Calculated properties

PW91 run on WVSi₂ in No. 25, +1.2% biaxial strain in the (010) plane finished: DOS within ~0.2 eV of EF = 0.620 states/eV per atom, mean Fermi velocity ⟨vF⟩ = 3.423 10⁵ m/s
r²SCAN run on C54 TiSi2 in Fddd, -1.5% uniaxial strain along [100] finished: DOS within ~0.2 eV of EF = 0.354 states/eV per atom